Simulation summary

When an O atom (bonded to 4 In; 2.28 Å from the defect) at an O vacancy (charge +2; the missing O was bonded to 4 In; nearest metals In at 2.1 Å, In at 2.3 Å, In at 2.5 Å, In at 2.6 Å and In at 3.3 Å) in a-InZnO (In:Zn = 2:1) is calculated with HSE06 on r²SCAN geometries (remark: such values missed their lab check; a learned potential made the glass), the oxygen-17 quadrupolar coupling C_Q is 2.94 MHz.

When an O atom (bonded to 3 Ga; 2.69 Å from the defect) at an O vacancy (charge +2; the missing O was bonded to 3 Ga; nearest metals Ga at 2.0 Å, Ga at 2.1 Å, Ga at 2.7 Å, Ga at 2.9 Å and Ga at 3.3 Å) in a-GaZnO (Ga:Zn = 5:1) is calculated with HSE06 on r²SCAN geometries (remark: such values missed their lab check; a learned potential made the glass; includes a lasting rearrangement of the glass), the oxygen-17 quadrupolar coupling C_Q is 6.01 MHz.

We ran LAK on r²SCAN geometries on an O atom (bonded to 3 Ga at 1.83 to 1.94 Å) in a-InGaO (In:Ga = 1:5) (quenched, defect-free, sample ID 8) (remark: such values missed their lab check; a learned potential made the glass) and found that its oxygen-17 quadrupolar coupling C_Q is 4.19 MHz.

We ran HSE06 on r²SCAN geometries on an O atom (bonded to 3 In and 1 Ga; 3.56 Å from the defect) at interstitial H (charge +1; as a hydroxyl; nearest metals Ga at 2.5 Å, In at 2.6 Å, In at 2.7 Å, In at 2.8 Å and In at 2.8 Å) in amorphous mixed oxide of indium, gallium and zinc in the atomic proportions 3:2:1 (remark: such values missed their lab check; a learned potential made the glass) and found that its oxygen-17 quadrupolar coupling C_Q is 3.21 MHz.

We ran DFT-r2SCAN on an O atom (neighbours Ga at 1.83 Å (which has 3 O), Ga at 1.84 Å (4 O), Zn at 2.05 Å (4 O); 2.84 Å from the defect) at interstitial H (charge -1; as H on metal; nearest metals Ga at 1.6 Å, Zn at 2.1 Å, Zn at 2.8 Å, Ga at 2.9 Å and Zn at 3.5 Å) in a-GaZnO (Ga:Zn = 2:1) (remark: such values missed their lab check; a learned potential made the glass; usually not the lowest form at this charge; includes a lasting rearrangement of the glass; the sign means little, as η is near 1) and found that its oxygen-17 quadrupolar coupling C_Q is 4.97 MHz and its EFG tensor asymmetry is 0.93.

We ran r²SCAN with semicore states on an O atom (bonded to 1 In and 2 Ga at 1.84 to 2.15 Å) (the higher in coupling of 2 such) in a-InGaO (In:Ga = 1:2) (quenched, defect-free, sample ID 7) (remark: such values missed their lab check; a learned potential made the glass) and found that its oxygen-17 quadrupolar coupling C_Q is 6.01 MHz.

When an O atom (bonded to 1 In, 1 Ga and 2 Zn; 3.03 Å from the defect) at an O vacancy holding two H (charge +2; as one H on metal and a hydroxyl; the missing O was bonded to 2 In and 2 Zn; nearest metals In at 2.1 Å, In at 2.2 Å, Zn at 2.6 Å, Zn at 3.1 Å and Zn at 3.2 Å) in amorphous mixed oxide of indium, gallium and zinc in the atomic proportions 2:1:3 is calculated with DFT-r2SCAN (remark: such values missed their lab check; a learned potential made the glass), the oxygen-17 quadrupolar coupling C_Q is 2.11 MHz and the EFG tensor asymmetry is 0.77.

When an O atom (bonded to 1 In and 2 Ga; 3.28 Å from the defect) at an O vacancy (charge 0; the missing O was bonded to 2 Ga and 1 Zn; nearest metals Ga at 1.6 Å, Zn at 1.7 Å, Ga at 2.2 Å, Ga at 2.6 Å and In at 3.3 Å) in amorphous In-Ga-Zn oxide (In:Ga:Zn = 1:4:1) is calculated with DFT-r2SCAN (remark: such values missed their lab check; a learned potential made the glass), the oxygen-17 quadrupolar coupling C_Q is 4.36 MHz and the EFG tensor asymmetry is 0.58.

We ran LAK on r²SCAN geometries on an O atom (bonded to 3 Ga and 1 Zn at 1.89 to 2.15 Å) in amorphous mixed oxide of indium, gallium and zinc in the atomic proportions 1:2:1 (quenched, defect-free, sample ID 7) (remark: such values missed their lab check; a learned potential made the glass) and found that its oxygen-17 quadrupolar coupling C_Q is 3.12 MHz.

When an O atom (bonded to 2 Ga and 1 Zn; 3.28 Å from the defect) at interstitial H (charge -1; as H on metal; nearest metals Zn at 1.6 Å, In at 1.9 Å, Zn at 2.5 Å, Ga at 3.5 Å and Ga at 3.5 Å) in InGaZnO₄ with an amorphous structure is calculated with HSE06 on r²SCAN geometries (remark: such values missed their lab check; a learned potential made the glass; usually not the lowest form at this charge), the oxygen-17 quadrupolar coupling C_Q is 3.48 MHz.

We ran DFT-r2SCAN on an O atom (bonded to 3 In and 1 Ga; to 2 In and 1 Ga without the defect; 3.13 Å from the defect) at an O vacancy (charge 0; the missing O was bonded to 1 In and 2 Ga; nearest metals In at 1.5 Å, Ga at 1.9 Å, In at 3.2 Å, Ga at 3.2 Å and Ga at 3.4 Å) in a-InGaO (In:Ga = 2:1) (remark: such values missed their lab check; a learned potential made the glass; includes a lasting rearrangement of the glass) and found that its oxygen-17 quadrupolar coupling C_Q is 2.54 MHz and its EFG tensor asymmetry is 0.78.

When an O atom (bonded to 3 In at 2.07 to 2.14 Å) in a-InGaO (In:Ga = 3:1) (quenched, defect-free, sample ID 8) is calculated with r²SCAN with semicore states (remark: such values missed their lab check; a learned potential made the glass), the oxygen-17 quadrupolar coupling C_Q is 4.04 MHz.